crystal  space group  case  method  remark  result
Sc4PdGa3  Pmm2  Ta substituting for Sc (next to 7 Ga), 1 in 16  PBEsol  -  density of states within about 0.4 eV of the Fermi level 0.780 states/eV per atom
orthorhombic Pb₂CdS₃  Imm2, no. 44  Se atom occupying a S lattice site (Se_S) (4-fold site), 1 in 15  HSE06  doubtful: it includes the strain energy of another functional's geometry  substitution energy 0.03 eV
orthorhombic Mn₂FePt₂Ni₇  Cmmm, no. 65  neutral Mn vacancy (V_Mn), 24-atom cell  HSE06  doubtful: the cells may be in different spin or electronic states, so their differences needn't come from the stated change  density of states within about 0.4 eV of the Fermi level 0.301 states/eV per atom; spin polarisation near the Fermi level -28.83 %; net spin moment of the cell 32.13 μB
cubic ZrCu₄Al  F4̄3m, no. 216  -  LDA  -  density of states within about 0.4 eV of the Fermi level 0.556 states/eV per atom
monoclinic Al₆AsSb₅  C2, no. 5  -  PBEsol+D3  -  computed band gap 1.02 eV
MnPd4  I4/m  (001) surface, 5.9 Å film  HLE17  not the ground state  magnetic moment 1.02 μB/atom
monoclinic Ca₂CdI₆  C2/m, no. 12  freestanding sheet, 3 layers  HSE06+D3  -  computed smallest direct gap 3.680 eV
tetragonal SrScPd₂Al  I4̄m2, no. 119  Pb atom occupying an Al lattice site (Pb_Al), 1 in 5  r2SCAN+SOC  doubtful: it includes the strain energy of another functional's geometry  substitution energy 0.35 eV